[PBE+D3(BJ)] NbPtS4 (space group P2/m): volumetric mass density = 6.133 g/cm^3, average nearest-neighbour interatomic distance = 2.422 Å, a-axis length = 5.427 Å, b = 3.493 Å, unit-cell edge length c = 5.946 Å, cell angle beta (conventional cell) = 90.85 deg